Calculated properties

| Compound | Symmetry | Theory | Result |
|---|---|---|---|
| Fe3VO6 | R32 | r2SCAN+U | theoretical density 5.13 g cm⁻³ |
| Cd₅Te₃Se₂ | R3m | rev-vdW-DF2 | theoretical density 5.60 g cm⁻³; energy relative to competing phases 18 meV per atom |
| hafnium copper germanide (Hf₃Cu₄Ge₂) | P6̄2m | r²SCAN | theoretical density 11.21 g cm⁻³; cohesive energy (E_coh) 5.18 eV atom⁻¹; electronic DOS g(EF) 0.322 per eV per atom |
| rubidium potassium tin iodide (RbKSnI₆) | I4̄ | r2SCAN+rVV10 | theoretical density 4.49 g cm⁻³; cohesive energy (E_coh) 2.52 eV atom⁻¹ |